First-principles data

According to PET-OMat-S (machine-learned potential), Tl2MnSnBr6 [R-3] has a G_VRH of 6.32 GPa, a Young's modulus (Voigt–Reuss–Hill average) of 17.23 GPa, an elastic stiffness constant C11 of 32.82 GPa, an elastic stiffness constant C12 of 20.30 GPa, an elastic stiffness constant C13 of 15.59 GPa and an elastic stiffness constant C33 of 24.05 GPa.